Computed values

Q: What does r²SCAN+rVV10 give for a free-standing (111) film of 6 cation layers cut from polar orthorhombic (Pca21) HfO2 (polar axis c, with 1 × (OH⁻ added on the positive face and H⁺ added on the negative face), doped with 2 Gd for Hf and 1 O vacancy per 45 Å² cell, dopants in the outermost cation layer at the polarization's positive face) (remark: not checked against measurements; includes a lasting rearrangement of the host; sensitive to the arrangement of H)?
A: The ΔE_vac(doped) − ΔE_vac(undoped) with ΔE_vac taken as positive minus negative polar face is -0.91 eV.